Simulation summary

[r²SCAN+rVV10] atomic N on OH/H2O-covered AlN(0001) (OH on 75% and H2O on 25% of top Al atoms), coverage 1.00 per nm² (remark: the slab has an unscreened polarization field; the surface is metastable, as it has a lower form; at best metastable, as a reacted form is lower in r2SCAN+rVV10): deformation energy of the surface = 0.00 eV, interaction energy between the deformed adsorbate and the deformed surface = -0.08 eV, nonlocal vdW term of the adsorption energy = -0.05 eV, zero-point vibrational energy difference upon adsorption = 0.01 eV
[r²SCAN+rVV10] rutile TiO2, (101) film clamped to the lattice of SnO2, space group P1, the ideal rutile cell's axes (remark: this method missed its lab check; functionals disagree on how polar it is; the cell is polar, so this may be a frozen ferroelectric's response; r2SCAN+rVV10 missed a lab check of how strain shifts anatase's soft mode; undoped rutile TiO2 comes out much too soft): polar soft-mode frequency ω_SM along a = 102 cm^-1, soft-mode frequency (E ∥ b) = 93 cm^-1, soft-mode frequency along the c axis = 102 cm^-1, proportion of the ionic dielectric response along a arising from the soft phonon = 0.67, b-axis soft-mode contribution normalized to the b-axis ionic dielectric constant = 0.17, soft-mode fraction of the ionic dielectric constant along c = 0.40
[harmonic transition-state theory on optB88-vdW//rev-vdW-DF2] elementary step *SiF2I → *SiF2 + *I on tetragonal-phase MoSi2(110) with mixed Mo/Si termination (remark: the same calculation in rev-vdW-DF2 missed its lab check on barriers; no saddle, and the path may rise further): log10 of the forward rate coefficient in s⁻¹ at 200 °C = 11.9, log10 of the forward rate coefficient in s⁻¹ at 300 °C = 12.2, log10 of the forward rate coefficient in s⁻¹ at 400 °C = 12.3, 300 °C reverse rate constant per site at unit coverages, log10(k/s⁻¹) = 13.0
[r²SCAN] amorphous In-Ga mixed oxide with a molar In-to-Ga ratio of 1:1, O atom (bonded to 2 In and 1 Ga; 2.72 Å from the defect) at an O vacancy (charge +2; the missing O was bonded to 1 In and 2 Ga; nearest metals Ga at 1.8 Å, In at 1.9 Å, Ga at 2.9 Å, Ga at 3.2 Å and In at 3.7 Å) (remark: not checked against measurements; a learned potential made the glass; without the cell's charged background, about 0.2 eV higher per unit of positive charge; with the core hole its sign may differ): initial-state chemical shift of the O 1s binding energy from its mean in the defect-free film = -0.06 eV, initial-state O 1s core-level shift (CLS) from the same atom's binding energy in the pristine structure = 0.14 eV
[HSE] hexagonal lanthanum(III) oxide, point defect Ni(La), charge -2, spin 1/2, about C1 symmetry, nucleus: O with 4 La at 2.32 to 2.69 Å, 3.36 Å from the atom with the most spin: Fermi contact hyperfine coupling a_iso of ¹⁷O = -3.13 MHz, anisotropic ¹⁷O hyperfine coupling constant b (A∥ = a + 2b) = -1.66 MHz, ¹⁷O quadrupolar coupling constant C_Q = -1.39 MHz, nuclear quadrupole coupling asymmetry η = 0.09, Voronoi spin population of the atom = 0.010 electrons, l = 1 component of the spin population in the atom's PAW sphere = 0.007 electrons
[LAK on r²SCAN geometries] germanium (space group Fd-3m) with a substitutional vanadium concentration of 1.4×10²¹ atoms/cm³ (3.12 at.%), periodic array of neutral dopants, at the undoped r2SCAN lattice, no spin-orbit coupling, conduction band edge taken at L (remark: not checked against measurements): average majority-spin V d-level energy in the conduction band above the valence-band edge = 1.27 eV, bottom edge of the V d level (majority spin) in the CB relative to the VBM = 0.87 eV, top of the spin-majority V d-derived band in the CB, measured from the VBM = 1.59 eV, occupancy of the V d level in the conduction band, majority spin = 0.0 %, share on V of the majority-spin V d level in the conduction band = 54 %
[DFT-LDA] bilayer of boron phosphide on WSSe (Se-W-S from the bottom) sliding from AbA Ba to AbA Cb stacking, sites lettered from the bottom, anions in capitals, strained to a common lattice (remark: not checked against measurements): lattice constant a = 3.186 Å, electrostatic potential step change (top − bottom, in vacuum) = 175.4 mV, switchable 2D sheet polarization (half the size of the change in dipole per area normal to the plane) = 0.776 pC/m, sliding barrier (out of AbA Cb stacking) = 29.24 meV per unit cell, sliding barrier per area (out of AbA Cb stacking) = 3.326 meV/Å², sliding barrier (out of AbA Ba stacking) = 0.60 meV per unit cell
[ωB97X-D3(BJ)] the product complex of the gas-phase ligand exchange TaH3F2 + SiH4 → TaH4F + SiH3F, singlet: ΔS(298 K, 1 bar) relative to separated reactants = -136.9 J/(mol K), r_Ta–Si (extra reactant–reactant bond) = 2.64 Å, MBO of the extra Ta–Si bond between the two reactants = 0.53, r_Ta–H (extra reactant–reactant bond) = 1.89 Å, MBO of the extra Ta–H bond between the two reactants = 0.42, net Hirshfeld charge on the first reactant moiety = -0.18 e
[r²SCAN] purple gold (AuAl2) (Fm-3m), point defect Os(Au): QTAIM atomic charge q(Os) = -5.25 e, Os site moment, m(Os) = 0 μ_B, defect relaxation volume = -0.8 Å3, shortest Os-Al interatomic distance = 2.51 Å
[r²SCAN] Ga2O3 in the amorphous phase, Ga atom (bonded to 4 O; 2.79 Å from the defect) at interstitial H (charge +1; as a hydroxyl; nearest metals Ga at 2.5 Å, Ga at 2.5 Å, Ga at 2.8 Å, Ga at 2.9 Å and Ga at 3.2 Å) (remark: such values missed their lab check; a learned potential made the glass; includes a lasting rearrangement of the glass): NQCC C_Q for Ga-71 = -21.2 MHz, asymmetry parameter of the nuclear quadrupole interaction = 0.10
[HISS] N-on-O substitutional defect near the amorphous Al2O3/amorphous InGaZn4O7 heterointerface, 0.0 Å into the amorphous Al2O3 from interface 1, at a site bonded to 2 Al + 2 Zn, Fermi level at the VBM of amorphous InGaZn4O7, against N2 molecules and O2 molecules (remark: one site in one model; not converged with the cell's size; not checked against measurements): formation energy for a defect charge of +1 = 3.03 eV
[optB86b-vdW] AbbA BaC-stacked HfSSe/GaSe heterobilayer with HfSSe on top, ordered Se-Hf-S from the bottom, sites lettered from the bottom, anions in capitals, strained to a common lattice (remark: not checked against measurements): valence band edge referenced to the upper vacuum level = -5.871 eV, E_CBM w.r.t. the vacuum above the top surface = -5.099 eV
[rev-vdW-DF2//r²SCAN+rVV10] bare MgO(100) surface, reaction Mg* + 2 CH3SH(g) → Mg vacancy holding 2 H + Mg(SCH3)2(g) at a top Mg atom (originally bonded to 5 O), 1.41 nm² cell (remark: r2SCAN+rVV10 missed its lab check on which materials etch): ΔE_rxn per atom removed (overall reaction) = 2.74 eV
[BEEF-vdW on rev-vdW-DF2 geometries] bare (001)-oriented monoclinic ZrO2 surface, ordered monolayer of the thiol C4H10S (R-SH → RS* + H*, R = butyl, H* on a surface anion) (remark: this kind of calculation missed its lab check): molecular surface concentration (2.48 or 3.73, whichever has the lower energy per molecule) = 2.48 molecules/nm²
[LAK with a full core hole on r²SCAN geometries] amorphous In-Ga oxide (In:Ga = 1:2), O atom (neighbours Ga at 1.84 Å (which has 4 O), Ga at 1.84 Å (4 O), Ga at 1.89 Å (5 O)), defect-free, quenched sample 3, 1 eV broadening, energy scale calibrated to ZnO's measured peak (remark: such values missed their lab check; a learned potential made the glass): photon energy at which the O K-edge absorption cross section first reaches 0.25 Mb = 533.37 eV, absorption-weighted mean photon energy ⟨E⟩ at the O K edge from 528 to 548 eV = 538.85 eV, oxygen K-edge absorption peak energy (1st of 2 peaks) = 535.8 eV, O K-edge absorption peak energy (2nd of 2 peaks) = 545.8 eV
[r²SCAN] wurtzite beryllia (P63mc), point defect B(Be), net spin 0 μB at charge -1 and 1 μB at charge -2 (remark: it has rearranged away from the named sites; one charge is never the lowest (negative U); from an extrapolated curve; such barriers missed their lab check, and real ones can be far lower): non-radiative electron-capture barrier by Marcus theory, starting from charge state -1 = 0.51 eV, activation barrier for capture of a hole at charge -2, Marcus model = 1.80 eV
[r²SCAN ΔSCF on r²SCAN+rVV10 geometries] bare Ta(110) slab, W atom (in Cl4W; bonded to 4 Cl, and to 4 Ta of the surface) of the adsorbed product of the step WCl5 → WCl4* + Cl*, coverage 0.81 per nm² (remark: not checked against measurements; the product may have lower forms; less sure for a transition metal in a compound): shift in W 4f7/2 core ionisation energy (binding energy plus adsorbate-free surface work function) relative to tungsten attached to 6 F in WF6 gas = -9.91 eV, initial-state W 4f7/2 binding energy shift (vs. W bound to 6 F in gaseous WF6, work function of the adsorbate-free surface added) = -5.59 eV, final-state (FS) term of the W 4f7/2 CLS (ref. W bound to 6 F in WF6 gas, adsorbate-free surface WF added) = -4.32 eV
[r²SCAN+rVV10] single Ir atom adsorbed on Ag(110) (remark: the adatom is metastable, as it's lower once it enters or rearranges the surface; functionals disagree on its spin): adatom–Ag bond length (shortest) at the most stable site = 2.61 Å, adatom height at the lowest-energy site, relative to the outermost atom of the clean surface = 1.08 Å, Bader charge in the ground-state adsorption site = -0.38 e, abs(μ_spin) on the adatom (Hirshfeld, lowest site) = 1.05 μ_B
[dielectric-dependent range-separated hybrid r²SCAN] substitutional vanadium at the Mo site with an adjacent H adatom in free-standing monolayer 2H-MoTe2 (remark: the same atoms are lower as another defect; its spin or shape changed in this method; a charge is only barely stable; such values missed their lab check): E(0/+) - E_VBM = 0.12 eV, E_CBM - E(0/+) = 1.78 eV, charge-state transition energy E(+1/0) on the absolute vacuum scale = -5.28 eV
[r²SCAN on r²SCAN+rVV10 geometries] Ta3N5 glass, reaction Ta-N + NH3 → Ta-NH2 + H-N of one molecule with one Ta-N bond, at one 2.2 Å bond picked for a low transition state and for a low product, with the attacked Ta bonded to 6 N, and the leaving N to 3 Ta at angles of 94° and 172° to the bond (remark: not checked against measurements; a learned potential made the glass; other bonds change too; the search is unsure in glasses with a metal): relative energy ΔE of the reactant complex (free gas + empty glass = 0) = 0.90 eV
[binary-encounter-Bethe (BEB) theory on G0W0 levels//ωB97X-D3(BJ)] gaseous Ta(OH)4, name: tetrahydroxotantalum (remark: not checked against measurements): total ionization cross section at an incident electron energy of 8 eV = 0.192 Å², total ionization cross section at an incident electron energy of 10 eV = 0.470 Å², total ionization cross section at an incident electron energy of 12 eV = 0.786 Å², total ionization cross section at an incident electron energy of 15 eV = 2.27 Å², total ionization cross section at an incident electron energy of 20 eV = 5.00 Å², total ionization cross section at an incident electron energy of 30 eV = 8.86 Å²
[r²SCAN on HSE06 geometries] wurtzite GaN (P63mc), Mn on Ga's site next to interstitial Be, charge +1, spin 5/2, about Cs symmetry, nucleus: N with 1 Be at 1.66 Å, 3 Ga at 1.98 to 2.06 Å and 1 Mn at 2.18 Å, 2.18 Å from the atom with the most spin, mean of 2 alike (remark: in a test radical the isotropic part was over 25% off the all-electron value): ¹⁴N isotropic hyperfine coupling constant = 4.03 MHz, ¹⁴N dipolar HFCC A_dip (A∥ = A_iso + 2A_dip) = 0.48 MHz
[BEEF-vdW on rev-vdW-DF2 geometries] adsorbate-free Rh(111) surface, ordered monolayer of the carboxylic acid C9H18O2 (R-COOH → RCOO* + ½ H2, R = octyl), 4.02 molecules per nm², 1 per cell (remark: this kind of calculation missed its lab check; such changes were mostly too negative): ΔWF upon coating = -1.22 eV
[HSE] zinc oxide, technetium on the zinc site, charge +2, spin 1/2, about Cs symmetry, nucleus: Zn with 4 O at 1.97 to 2.02 Å, 3.42 Å from the atom with the most spin (remark: the ground state is unsure; the isotropic part lacks core polarization): isotropic hyperfine coupling constant of ⁶⁷Zn = 7.17 MHz, axial component (A∥ − A_iso)/2 of the ⁶⁷Zn hyperfine tensor = 0.48 MHz